Calculated properties

Crystal & Symmetry & Case & experimental value & Method & Result \\
\hline
O$_{4}$SiV$_{2}$ & Fd$\bar{3}$m, No. 227 & - & - & r2SCAN+U & volume 10.0 Å³/atom \\
Li$_{4}$MnTe$_{3}$ & P$\bar{3}$m1, No. 164 & - & - & r2SCAN+rVV10 & magnetisation with spins free to turn 0.00 T; net moment per magnetic atom with spins free to turn 0.00 μB \\
Ti2MoMn & Fm-3m & no spin & - & r2SCAN & density 7.12 g/cm³; cohesive energy 4.51 eV/atom; states at Fermi level 1.608 per eV per atom \\
Nb$_{2}$O$_{5}$Ti & P$\bar{1}$, No. 2 & - & - & r2SCAN+U & formation energy -2.90 eV/atom \\
LaPtAu & P-62m & - & - & r2SCAN & formation energy -1.04 eV/atom \\
Co$_{2}$Pd$_{3}$Sn$_{4}$Ti$_{4}$(101) & P4$_{2}$/nmc, No. 137 & - & - & r2SCAN & surface energy 1.67 J/m2 \\
NbCo2CdP3 & Pm & - & - & r2SCAN+rVV10 & formation energy -0.36 eV/atom \\
Au$_{6}$MnZn & P4/mbm, No. 127 & - & - & r2SCAN & formation energy -0.18 eV/atom \\
B$_{4}$CrTi & Pbam, No. 55 & - & - & r2SCAN & largest atomic moment 1.21 μB; magnetisation 0.00 T; size of the spin polarisation at Fermi level 0.00 %; lead of parallel spins over the best other order -25 meV per magnetic atom \\
MgAgSb & F-43m & - & - & r2SCAN+rVV10 & density 6.19 g/cm³; energy above competing phases 20 meV/atom; cohesive energy 2.85 eV/atom; states at Fermi level 0.12 per eV per atom \\
B$_{4}$Li$_{2}$O$_{7}$ & I4$_{1}$cd, No. 110 & - & density = 2.44 g/cm³ (single crystal) & r2SCAN & density 2.41 g/cm³; energy above competing phases 1 meV/atom; cohesive energy 6.27 eV/atom \\
Al$_{2}$Co & Pnma, No. 62 & - & - & r2SCAN & shear modulus 83 GPa; Young's modulus 209 GPa \\